Cd₂YPO₆ [R3̄] by r2SCAN meta-GGA => computed lowest direct band-gap energy E_dir 2.589 eV